First-principles data

Formula & Space group & System & Method & Remark & Result \\
\hline
germanium (100) surface in the 2×1 reconstruction with one hydrogen atom bonded to each dimer atom & - & C atom (in C2H5Zn; bonded to 2 H, C and Zn) of the adsorbed product of the step Ge-H* + ZnEt2 → Ge-ZnEt* + C2H6, coverage 0.78 per nm² & r2SCAN on r2SCAN+rVV10 geometries & the product may have lower forms & Bader charge on C in the ground state -0.28 e; C Bader charge (core-hole state, incl. hole charge) -1.14 e; screening electrons gained by the adsorbate with the core hole (Bader count, which overstates charge transfer) 0.42 \\
pristine (101) facet of anatase TiO2 & - & C atom (bonded to 3 H and Si; one of 3 alike) of intact adsorbed SiMe3Cl, coverage 0.86 per nm² & r2SCAN on r2SCAN+rVV10 geometries & at best metastable, as a reacted form is lower & Bader charge on C in the ground state -0.73 e; C Bader charge (core-hole state, incl. hole charge) -1.40 e; screening electrons gained by the adsorbate with the core hole (Bader count, which overstates charge transfer) 0.07; range (max − min) of C 1s shifts over like atoms in the initial-state approximation 0.28 eV \\
α-cristobalite SiO2(101) slab terminated by 2.4 Me3SiO and 2.4 OH groups per nm² of surface & - & C atom (in a molecule with no bond to the surface; bonded to H and 2 C; one of 4 alike) of intact adsorbed benzotriazole, coverage 0.61 per nm² & r2SCAN on r2SCAN+rVV10 geometries & one of several forms of this termination & Bader charge on C in the ground state 0.03 e; C Bader charge (core-hole state, incl. hole charge) -1.21 e; screening electrons gained by the adsorbate with the core hole (Bader count, which overstates charge transfer) 0.07; range (max − min) of C 1s shifts over like atoms in the initial-state approximation 0.16 eV \\
clean (0001)-oriented α-Al2O3 surface & - & C atom (bonded to 2 H, N and C; 3.3 Å above the adsorbate-free surface's top heavy atom; one of 2 alike) of intact adsorbed Ta(NtBu)(NEt2)3, coverage 0.73 per nm² & r2SCAN on r2SCAN+rVV10 geometries & partly dissociated, with a bond stretched by over 18% & Bader charge on C in the ground state 0.32 e; C Bader charge (core-hole state, incl. hole charge) -0.78 e; screening electrons gained by the adsorbate with the core hole (Bader count, which overstates charge transfer) 0.12 \\
clean p(2×2)-reconstructed Si0.5Ge0.5(100) surface with asymmetric dimers & - & C atom (bonded to H and 2 C, and to Si of the surface) of intact adsorbed RuCp2, coverage 0.82 per nm² & r2SCAN on r2SCAN+rVV10 geometries & one random arrangement of the alloy; partly dissociated, with a bond stretched by over 18% & Bader charge on C in the ground state -0.55 e; C Bader charge (core-hole state, incl. hole charge) -1.25 e; screening electrons gained by the adsorbate with the core hole (Bader count, which overstates charge transfer) 0.43 \\
bare TiSi2 (001) substrate (C54 phase) & - & C atom (bonded to 3 H and N; C-N 1.46 Å; one of 5 alike) of intact adsorbed SiH(NMe2)3, coverage 0.64 per nm² & r2SCAN on r2SCAN+rVV10 geometries & the thin slab distorts; the surface is metastable, as it has a lower form; the hole is probably overscreened in this small cell & C Bader charge (core-hole state, incl. hole charge) -0.77 e; screening electrons gained by the adsorbate with the core hole (Bader count, which overstates charge transfer) 0.36 \\
HfB2 & No. 191 & diffusion of interstitial C, at the highest saddle for diffusion in three dimensions, C next to 2 B and 2 Hf & r2SCAN meta-GGA & - & q_Bader(C) -1.81 e; V_Bader(C) 9.2 Å3 \\
pristine Cu(100) & - & C atom (in C2H6Al; bonded to 3 H and Al, and to Cu of the surface) of the adsorbed product of the step AlMe3 → AlMe2* + Me*, coverage 0.99 per nm² & r2SCAN on r2SCAN+rVV10 geometries & the product may have lower forms & Bader charge on C in the ground state -0.67 e; C Bader charge (core-hole state, incl. hole charge) -1.34 e; screening electrons gained by the adsorbate with the core hole (Bader count, which overstates charge transfer) 0.58 \\
ZnO(0001) (wurtzite, hydroxylated, 5.6 bridging OH/nm²) & - & C atom (in C4H10Al; bonded to 2 H, C and Al; C-C 1.54 Å, C-Al 2.07 Å) of reacted AlEt3 (split into C4H10Al (on O) and C2H5 (on Zn)), coverage 0.92 per nm² & r2SCAN on r2SCAN+rVV10 geometries & the slab has an unscreened polarization field; other products may be lower & Bader charge on C in the ground state -0.67 e; C Bader charge (core-hole state, incl. hole charge) -1.31 e; screening electrons gained by the adsorbate with the core hole (Bader count, which overstates charge transfer) 0.21 \\
pristine Mo(110) & - & C atom (bonded to H, 2 C and Ru, and to Mo of the surface) of intact adsorbed RuCp2, coverage 0.89 per nm² & r2SCAN on r2SCAN+rVV10 geometries & partly dissociated, with a bond stretched by over 18% & Bader charge on C in the ground state -0.32 e; C Bader charge (core-hole state, incl. hole charge) -1.10 e; screening electrons gained by the adsorbate with the core hole (Bader count, which overstates charge transfer) 0.89 \\
aminated m-HfO2(001) with 3.8 bridging NH2/nm² and 3.8 bridging OH/nm² & - & C atom (bonded to 2 O, and to O of the surface) of intact adsorbed CO2, coverage 0.95 per nm² & r2SCAN on r2SCAN+rVV10 geometries & the surface is metastable, as it has a lower form; at best metastable, as a reacted form is lower & Bader charge on C in the ground state 2.23 e \\
4H-SiC & - & Al–H complex (Al_Si–H_i), 4H polytype, charge 0, on the Si site with 4 C at 1.88 to 1.89 Å & r2SCAN meta-GGA & - & Bader charge on a single C atom at 1.7 Å from the defect centre -2.03 e; Bader charge on a single C atom at 1.9 Å from the defect centre -2.76 e; q_Bader(C) averaged over 2 atoms 2.3 Å from the defect center -2.80 e; q_Bader(Si) averaged over 2 atoms 2.8 Å from the defect center 2.74 e; q_Bader(Si) averaged over 2 atoms 2.9 Å from the defect center 2.75 e; Bader charge on a single Si atom at 3.0 Å from the defect centre 2.73 e \\